Calculated properties

amorphous HfO2 with 6.7 OH per nm², surface Hf atom (bonded to 6 O, and to O of the adsorbate; 3.0 Å below the adsorbate-free surface's top heavy atom) beside intact adsorbed SO2, coverage 0.84 per nm²; PBEsol ΔSCF on r2SCAN+rVV10 geometries (remark: its lab check passed, but had no case like this; one small patch, and a learned potential made the glass; less sure for a transition metal in a compound); core-level Hf 4f7/2 binding-energy shift (relative to the substrate's own line) 0.37 eV